We ran r2SCAN on a nearest-neighbor F_i–Be_Si pair in 4H-silicon carbide (space group P63mc, no. 186) (4H polytype, charge -1, C1 symmetry, atom: the defect's F, with 1 C and 1 Be as neighbours) and found that its largest eigenvalue of the on-site force-constant matrix (all other atoms held fixed) is 42.0 eV/Å², its on-site IFC (intermediate axis, other atoms fixed) is 5.21 eV/Å² and its self-force constant along the softest principal axis with the rest of the lattice frozen is 1.34 eV/Å².
We ran r2SCAN on a nearest-neighbor N_O–N_O pair in rhombohedral perovskite lanthanum aluminate (charge 0, C1 symmetry, atom: the other of the defect's two N, with 1 N, 1 Al and 2 La as neighbours) and found that its largest eigenvalue of the on-site force-constant matrix (all other atoms held fixed) is 22.1 eV/Å², its on-site IFC (intermediate axis, other atoms fixed) is 13.5 eV/Å² and its self-force constant along the softest principal axis with the rest of the lattice frozen is 8.48 eV/Å².
We ran r2SCAN on the Mg_Al defect in sapphire (alumina) (charge -1, C3 symmetry, atom: the defect's Mg, with 6 O as neighbours) and found that its largest eigenvalue of the on-site force-constant matrix (all other atoms held fixed) is 18.0 eV/Å², its on-site IFC (intermediate axis, other atoms fixed) is 17.9 eV/Å² and its self-force constant along the softest principal axis with the rest of the lattice frozen is 14.3 eV/Å².
When a nearest-neighbor Si_In–Be_In pair in cubic indium phosphide (space group F-43m, no. 216) (charge 0, Cs symmetry, atom: the defect's Si, with 4 P as neighbours) is calculated with r2SCAN (remark: further local modes may be missing; the cell may be too small), the largest eigenvalue of the on-site force-constant matrix (all other atoms held fixed) is 11.8 eV/Å², the on-site IFC (intermediate axis, other atoms fixed) is 11.5 eV/Å² and the self-force constant along the softest principal axis with the rest of the lattice frozen is 11.2 eV/Å².
We ran r2SCAN on a nearest-neighbor Ti_Hf–Si_Hf pair in monoclinic hafnium oxide (space group P21/c, no. 14) (charge -1, C1 symmetry, atom: the defect's Si, with 4 O and 1 Ti as neighbours) and found that its largest eigenvalue of the on-site force-constant matrix (all other atoms held fixed) is 41.4 eV/Å², its on-site IFC (intermediate axis, other atoms fixed) is 39.9 eV/Å² and its self-force constant along the softest principal axis with the rest of the lattice frozen is 26.2 eV/Å².
When a nearest-neighbor Cl_O–Be_Ga pair in monoclinic gallium oxide (charge +2, at a 4-fold site of Ga and a 3-fold site of O, C1 symmetry, atom: the defect's Cl, with 1 O, 1 Be and 1 Ga as neighbours) is calculated with r2SCAN (remark: the ground state's spin is unsure), the largest eigenvalue of the on-site force-constant matrix (all other atoms held fixed) is 22.0 eV/Å², the on-site IFC (intermediate axis, other atoms fixed) is 10.8 eV/Å² and the self-force constant along the softest principal axis with the rest of the lattice frozen is 6.57 eV/Å².
When a nearest-neighbor Li_i–C_As pair in zincblende gallium arsenide (space group F-43m, no. 216) (charge 0, C3v symmetry, atom: the defect's C, with 4 Ga and 1 Li as neighbours) is calculated with r2SCAN, the largest eigenvalue of the on-site force-constant matrix (all other atoms held fixed) is 12.3 eV/Å², the on-site IFC (intermediate axis, other atoms fixed) is 11.3 eV/Å² and the self-force constant along the softest principal axis with the rest of the lattice frozen is 11.3 eV/Å².
We ran r2SCAN on a nearest-neighbor H_i–Mg_B pair in hexagonal boron nitride (at the measured lattice, charge +1, C1 but nearly Cs symmetry, atom: the defect's H, with 1 N and 1 Mg as neighbours) and found that its largest eigenvalue of the on-site force-constant matrix (all other atoms held fixed) is 40.9 eV/Å², its on-site IFC (intermediate axis, other atoms fixed) is 5.25 eV/Å², its self-force constant along the softest principal axis with the rest of the lattice frozen is 3.26 eV/Å² and its decrease in harmonic zero-point energy on replacing hydrogen with deuterium is 96 meV.
When a nearest-neighbor H_i–F_i pair in α-calcium fluoride (charge 0, C3v symmetry, atom: the defect's H, with 1 F and 3 Ca as neighbours) is calculated with r2SCAN, the largest eigenvalue of the on-site force-constant matrix (all other atoms held fixed) is 23.9 eV/Å², the on-site IFC (intermediate axis, other atoms fixed) is 4.89 eV/Å², the self-force constant along the softest principal axis with the rest of the lattice frozen is 4.88 eV/Å² and the decrease in harmonic zero-point energy on replacing hydrogen with deuterium is 86 meV.
When Ga on Hf's site next to N on O's site in HfZrO4 (space group Pc) (polar orthorhombic phase, Hf and Zr in alternate (001) planes, charge +1, at a 3-fold site of O, C1 symmetry, atom: the defect's N, with 1 O, 1 Ga and 1 Zr as neighbours) is calculated with r2SCAN, the largest eigenvalue of the on-site force-constant matrix (all other atoms held fixed) is 28.5 eV/Å², the on-site IFC (intermediate axis, other atoms fixed) is 19.7 eV/Å² and the self-force constant along the softest principal axis with the rest of the lattice frozen is 6.66 eV/Å².
When a nearest-neighbor V_Si–C_Si pair in zincblende SiGe (an ordered alloy, charge -1, Cs symmetry, atom: the defect's C, with 4 Ge as neighbours) is calculated with r2SCAN (remark: the ground state's spin is unsure; a nearby empty level may soften the modes too much; the cell may be too small), the largest eigenvalue of the on-site force-constant matrix (all other atoms held fixed) is 11.3 eV/Å², the on-site IFC (intermediate axis, other atoms fixed) is 11.2 eV/Å² and the self-force constant along the softest principal axis with the rest of the lattice frozen is 10.4 eV/Å².
We ran r2SCAN on a nearest-neighbor Li_Ga–Fe_Ga pair in hexagonal gallium nitride (charge -2, Cs symmetry, atom: the defect's Li, with 4 N as neighbours) and found that its largest eigenvalue of the on-site force-constant matrix (all other atoms held fixed) is 5.97 eV/Å², its on-site IFC (intermediate axis, other atoms fixed) is 5.59 eV/Å² and its self-force constant along the softest principal axis with the rest of the lattice frozen is 5.21 eV/Å².
When the Li_i defect in diamond-cubic germanium (at the measured lattice, charge +1, Td symmetry, atom: the defect's Li, with 10 Ge as neighbours) is calculated with r2SCAN, the largest eigenvalue of the on-site force-constant matrix (all other atoms held fixed) is 3.21 eV/Å², the on-site IFC (intermediate axis, other atoms fixed) is 3.18 eV/Å² and the self-force constant along the softest principal axis with the rest of the lattice frozen is 3.11 eV/Å².
We ran r2SCAN on P on Si's site next to P on Si's site in ZrSiO4 (space group I41/amd) (charge 0, Cs symmetry, atom: the defect's P with the longer distance to its nearest O, with 3 O and 1 Si as neighbours) (remark: the structure may be metastable in r2SCAN) and found that its largest eigenvalue of the on-site force-constant matrix (all other atoms held fixed) is 61.6 eV/Å², its on-site IFC (intermediate axis, other atoms fixed) is 38.7 eV/Å² and its self-force constant along the softest principal axis with the rest of the lattice frozen is 36.7 eV/Å².
We ran r2SCAN on a nearest-neighbor Si_Zr–Si_Zr pair in monoclinic zirconia (charge +1, C1 symmetry, atom: the defect's Si with the shorter distance to its nearest O, with 4 O as neighbours) and found that its largest eigenvalue of the on-site force-constant matrix (all other atoms held fixed) is 47.2 eV/Å², its on-site IFC (intermediate axis, other atoms fixed) is 40.8 eV/Å² and its self-force constant along the softest principal axis with the rest of the lattice frozen is 29.6 eV/Å².
When a nearest-neighbor C_As–C_As pair in CuAu-I ordered GaInAs2 (space group P-4m2, no. 115) (In and Ga in alternate (001) planes (the real alloy is mostly random), charge +2, C1 symmetry, atom: the other of the defect's two C, with 1 C and 1 Ga as neighbours) is calculated with r2SCAN, the largest eigenvalue of the on-site force-constant matrix (all other atoms held fixed) is 85.2 eV/Å², the on-site IFC (intermediate axis, other atoms fixed) is 3.23 eV/Å² and the self-force constant along the softest principal axis with the rest of the lattice frozen is 2.43 eV/Å².
We ran r2SCAN on a nearest-neighbor N_Se–Li_Zn pair in zincblende zinc selenide (space group F-43m, no. 216) (charge -1, C3v symmetry, atom: the defect's Li, with 1 N and 3 Se as neighbours) (remark: the cell may be too small) and found that its largest eigenvalue of the on-site force-constant matrix (all other atoms held fixed) is 2.64 eV/Å², its on-site IFC (intermediate axis, other atoms fixed) is 2.59 eV/Å² and its self-force constant along the softest principal axis with the rest of the lattice frozen is 0.99 eV/Å².
When the Si_La defect in hexagonal lanthanum oxide (charge -1, Cs symmetry, atom: the defect's Si, with 3 O as neighbours) is calculated with r2SCAN (remark: the structure may be metastable in r2SCAN), the largest eigenvalue of the on-site force-constant matrix (all other atoms held fixed) is 23.5 eV/Å², the on-site IFC (intermediate axis, other atoms fixed) is 21.8 eV/Å² and the self-force constant along the softest principal axis with the rest of the lattice frozen is 13.3 eV/Å².
When a nearest-neighbor Cl_S–C_S pair in 2H-molybdenum disulfide (space group P63/mmc, no. 194) (2H polytype, at the measured lattice, charge 0, C3v symmetry, atom: the defect's C, with 3 Mo as neighbours) is calculated with r2SCAN, the largest eigenvalue of the on-site force-constant matrix (all other atoms held fixed) is 15.7 eV/Å², the on-site IFC (intermediate axis, other atoms fixed) is 15.3 eV/Å² and the self-force constant along the softest principal axis with the rest of the lattice frozen is 14.2 eV/Å².
We ran r2SCAN on a nearest-neighbor N_O–Al_In pair in bixbyite indium oxide (charge +2, C1 symmetry, atom: the defect's Al, with 4 O and 1 N as neighbours) and found that its largest eigenvalue of the on-site force-constant matrix (all other atoms held fixed) is 23.7 eV/Å², its on-site IFC (intermediate axis, other atoms fixed) is 21.0 eV/Å² and its self-force constant along the softest principal axis with the rest of the lattice frozen is 11.8 eV/Å².
We ran r2SCAN on Ge on Y's site next to N on O's site in cubic Y2O3 (space group Ia-3) (charge -2, C1 symmetry, atom: the defect's N, with 1 Ge and 3 Y as neighbours) and found that its largest eigenvalue of the on-site force-constant matrix (all other atoms held fixed) is 21.8 eV/Å², its on-site IFC (intermediate axis, other atoms fixed) is 11.9 eV/Å² and its self-force constant along the softest principal axis with the rest of the lattice frozen is 9.48 eV/Å².
We ran r2SCAN on a nearest-neighbor Ge_Al–B_Al pair in w-aluminum nitride (charge +1, Cs symmetry, atom: the defect's B, with 4 N as neighbours) and found that its largest eigenvalue of the on-site force-constant matrix (all other atoms held fixed) is 18.0 eV/Å², its on-site IFC (intermediate axis, other atoms fixed) is 16.7 eV/Å² and its self-force constant along the softest principal axis with the rest of the lattice frozen is 11.9 eV/Å².
We ran r2SCAN on Li on Be's site next to interstitial H in wurtzite BeO (space group P63mc) (charge 0, Cs symmetry, atom: the defect's H, with 1 O and 1 Li as neighbours) and found that its largest eigenvalue of the on-site force-constant matrix (all other atoms held fixed) is 49.5 eV/Å², its on-site IFC (intermediate axis, other atoms fixed) is 2.19 eV/Å², its self-force constant along the softest principal axis with the rest of the lattice frozen is 1.65 eV/Å² and its decrease in harmonic zero-point energy on replacing hydrogen with deuterium is 88 meV.
When a nearest-neighbor N_O–F_O pair in bixbyite scandium oxide (charge 0, C1 symmetry, atom: the defect's N, with 4 Sc as neighbours) is calculated with r2SCAN, the largest eigenvalue of the on-site force-constant matrix (all other atoms held fixed) is 21.9 eV/Å², the on-site IFC (intermediate axis, other atoms fixed) is 14.1 eV/Å² and the self-force constant along the softest principal axis with the rest of the lattice frozen is 12.8 eV/Å².